DFT results

Ti$_\text{i}$ in ordered InAs$_{0.25}$P$_{0.75}$ in P$\bar{4}$3m, no. 215 (ordered alloy) was studied in DD-RSH-CAM (remark: a lower state may be missing; less sure for a partly filled d or f shell; this method missed its lab check), where its transition level above valence band (+3/+2) equals 0.38 eV and its transition level below conduction band (+3/+2) equals 0.80 eV. In$_\text{Si}$ in Si$_2$ON$_2$ in Cmc2$_1$, no. 36 was studied in DD-RSH-CAM (remark: a lower state may be missing; the host's gap may be too wide; this method missed its lab check), where its transition level above valence band (-1/-3) equals 6.93 eV and its transition level below conduction band (-1/-3) equals 1.17 eV. Ag$_\text{i}$ in Ge was studied in r2SCAN with HSE06 band edges + a hydrogenic model with r2SCAN's band mass (remark: an unsure finite-size correction; a lower state may be missing; spin-orbit coupling matters here, and is left out; too shallow, from the light mass at Γ; less sure for a partly filled d or f shell; this method missed its lab check), where its transition level above valence band (+1/0) equals 0.76 eV and its transition level below conduction band (+1/0) equals 0.00 eV. The (H$_\text{i}$ + N$_\text{i}$) complex in monoclinic HfO$_2$ (μ$_{tot}$(q = +2) = 0 μB, μ$_{tot}$(q = +1) = 1 μB, q = +2 in a metastable atomic configuration) was studied in HSE06 hybrid DFT (remark: one charge is never the lowest (negative U)), where its transition level above valence band (+2/+1) equals 1.94 eV and its transition level below conduction band (+2/+1) equals 3.78 eV. Sb on Si's site in alpha-quartz SiO2 in P3221 was studied in r2SCAN with HSE06 band edges (remark: the host's gap may be too narrow; this method missed its lab check), where its transition level above valence band (+1/0) equals 3.48 eV, its transition level below conduction band (+1/0) equals 4.31 eV, its transition level above valence band (0/-1) equals 4.05 eV and its transition level below conduction band (0/-1) equals 3.74 eV. Within DD-r2SCAN, the (B$_\text{Si}$ + H$_\text{i}$) complex in β-Si$_3$N$_4$ in P6$_3$/m, no. 176 (energetically preferred configuration in each charge state) (remark: the pair may not be bound; not checked against measurements) is found to have a transition level above valence band (0/-2) of 4.66 eV, a pressure coefficient of the transition level's height above the valence band (0/-2) of 3 meV/GPa and a pressure coefficient of the transition level's depth below the conduction band (0/-2) of 11 meV/GPa. free-standing 1T-PtS$_2$ monolayer with Ni at the Pt site was studied in rev-vdW-DF2 (remark: such values missed their lab check), where its transition level above valence band (0/-1) equals 1.75 eV, its transition level below conduction band (0/-1) equals 0.01 eV, its transition level relative to the vacuum level (0/-1) equals -4.81 eV, its transition level above valence band (-1/-2) equals 2.82 eV, its transition level below conduction band (-1/-2) equals -1.06 eV and its transition level relative to the vacuum level (-1/-2) equals -3.75 eV. Within r2SCAN meta-GGA, Vac$_\text{In}$ in CuAu-I ordered In$_{0.5}$Ga$_{0.5}$As (net magnetization 2 μB (q = -1), 1 μB (q = -2)) (remark: one charge would lose its carrier to a band; this method missed its lab check) is found to have a transition level above valence band (-1/-2) of 0.36 eV and a transition level below conduction band (-1/-2) of -0.06 eV.